At the HSE06 level, a (110) slab of tetragonal CsBr2 (cesium bromide) (I4/mmm, No. 139) (6.9 Å thin film) shows a calculated lowest direct bandgap of 3.319 eV. According to HISS, a (10-10) slab of trigonal As1 Ga6 P5 (P31m, No. 157) (11.6 Å thin film) has a calculated lowest direct bandgap of 2.642 eV. According to PBEsol, the (11-20) surface of CsCaInBr6 (P312) (3.6 Å film) has a calculated lowest direct bandgap of 2.725 eV. At the HISS+SOC level, monoclinic Ga3 S1 Se1 Te1 (Cm, No. 8) shows a calculated lowest direct bandgap of 2.050 eV and a hole effective mass mh* harmonically averaged over directions of 0.391 mₑ. According to HSE06, a (110) slab of tetragonal Li4UO5 (lithium uranium oxide) (I4/m, No. 87) (18.9 Å thin film) has a calculated lowest direct bandgap of 4.109 eV. According to HISS, monoclinic Y5ScN6 (yttrium scandium nitride) (C2/m, No. 12) has a calculated lowest direct bandgap of 2.164 eV. According to HSEsol, a (100) slab of monoclinic In2 P1 Sb1 (C2, No. 5) (17.5 Å thin film) (remark: doubtful: the k-mesh, or the interpolation on it, may be too coarse) has a calculated lowest direct bandgap of 1.167 eV. When bulk AgGaO2 (β, cristobalite structure, Pna21) is measured, the band gap is 2.18 eV. At the LDA level, a (100) slab of β-AgGaO2 (8.2 Å thin film) shows a calculated lowest direct bandgap of 0.576 eV. According to PBEsol, the (100) surface of CaAg2SnS4 (I-42m) (9.2 Å film) has a calculated lowest direct bandgap of 1.554 eV. At the HISS level, the (010) surface of Cs2PbSbH (P21/m) (13.9 Å film) shows a calculated lowest direct bandgap of 0.222 eV. According to HSE06, a (100) slab of tetragonal CdSn4Se5 (cadmium tin selenide) (I4/m, No. 87) (9.3 Å thin film) has a calculated lowest direct bandgap of 1.451 eV. According to HSE06, a (010) slab of monoclinic Cd4 Mg1 Se2 Te3 (Cm, No. 8) (8.9 Å thin film) has a calculated lowest direct bandgap of 2.390 eV. According to HISS, rhombohedral Al3 As4 Ga2 P1 (R3m, No. 160) has a calculated lowest direct bandgap of 2.358 eV. According to LDA, a (101) film of RbIF (about 8 Å thick (on the ordered crystal's own axes)) has a calculated lowest direct bandgap of 1.452 eV. At the HSE06 level, a (100) slab of tetragonal BaO2 (I4/mmm, No. 139) (9.4 Å thin film) shows a calculated lowest direct bandgap of 2.801 eV. At the sX-LDA level, CdAlCl4 (P-1) shows a calculated lowest direct bandgap of 3.528 eV. According to HSE06, a (101) slab of tetragonal KTlSe2 (potassium thallium selenide) (I4/mcm, No. 140) (13.2 Å thin film) has a calculated lowest direct bandgap of 2.112 eV. In experiments on bulk Mo0.8W0.2Se2 (alloy, P63/mmc), the smallest direct gap is 1.55 eV (single crystal, 300 K, A exciton transition energy, exciton binding not added, piezoreflectance). At the HSEsol level, a 2D form of monoclinic WMo4Se10 (tungsten molybdenum selenide) (Cm, No. 8) (1L) shows a calculated lowest direct bandgap of 1.922 eV and a hole effective mass mh* harmonically averaged over directions of 0.501 mₑ. According to HSE06, rhombohedral H1 K1 S1 (R3m, No. 160) has a calculated lowest direct bandgap of 4.349 eV. According to HSE06+D3(BJ), a 2D form of monoclinic Hf1 S1 Se3 Ti1 (Pm, No. 6) (1L) has a calculated lowest direct bandgap of 0.759 eV. At the r2SCAN level, the (010) surface of LuHOSe (P21/m) (3.9 Å film) shows a calculated lowest direct bandgap of 3.391 eV. At the HSE06 level, the (010) surface of HgZnSSe (Pm) (10.1 Å film) shows a calculated lowest direct bandgap of 2.033 eV. According to r2SCAN+D3(BJ), tetragonal As1 Cs1 K2 O4 (I-42m, No. 121) has a calculated lowest direct bandgap of 4.349 eV. At the HSE06 level, a (11-20) slab of trigonal CaPb2Te3 (calcium lead telluride) (P-3m1, No. 164) (11.3 Å thin film) shows a calculated lowest direct bandgap of 1.298 eV.